Computed values

Q: What does DFT (LDA) give for BaSrPt (F-43m)?
A: The calculated bandgap energy is 0.0 eV.